Calculated properties

La6Al2NO [Fm-3m, No. 225], under biaxial strain of -3% in the (110) plane, other dimensions fixed
functional: MACE-MPA-0 (machine-learned potential)
total energy per atom referenced to zero strain: 24.26 meV atom⁻¹
average in-plane stress (tensile positive): -5.441 GPa

Mg2YSbO6 [R3, No. 146], [0001]–[1-100] shear strain: +3.6%
functional: PET-MAD-S 1.6 (machine-learned potential)
total energy per atom referenced to zero strain: 4.137 meV atom⁻¹
tangential stress: 3.108 GPa

CuBi2S3F [P2_1/m, No. 11], +2% axial strain along [010] at fixed cross-section
functional: PBEsol
total energy per atom referenced to zero strain: 1.000 meV atom⁻¹
longitudinal stress in uniaxial tension (+) or compression (−): 1.048 GPa

Pd3Si4 [C2/m, No. 12], (100) biaxial strain, ε = +2%
functional: r²SCAN
total energy per atom referenced to zero strain: 9.200 meV atom⁻¹
average in-plane stress (tensile positive): 4.565 GPa